We ran PET-OMat-S (machine-learned potential) on MgSnAsSb (R3m) and found that its incompressibility is 35 GPa.
When β-lead dioxide (-1.2% (100) biaxial strain) is calculated with vdW-DF3-opt1, the frequency of the lowest Γ-point optical mode (negative values denote imaginary frequencies) is 83.50 cm⁻¹.
We ran SOGGA11-X on FeTaO4 (F222) and found that its calculated band gap is 5.8 eV.
When hexagonal LaCu$_{2}$Ga$_{3}$ (P6/mmm) is calculated with PBEsol, the stiffness matrix element C33 is 191.5 GPa, the stiffness matrix element C44 is 66.78 GPa, the intraband plasma frequency ω$_{p}$ (isotropic average) is 5.081 eV, the in-plane Drude plasma frequency is 5.178 eV, the c-axis unscreened plasma energy is 4.881 eV and the ρ × λ (directional average) is 14.33 10⁻¹⁶ Ω m².